Simulation summary

GGA-PBE predicts that Ni-diopside (NiCaSi2O6) (+2% uniaxial deformation along [001], cell otherwise fixed) has an average nearest-neighbor distance ⟨d_NN⟩ of 1.749 Å, a shortest Si nearest-neighbour distance of 1.610 Å and a maximum first-shell bond length around silicon of 1.706 Å.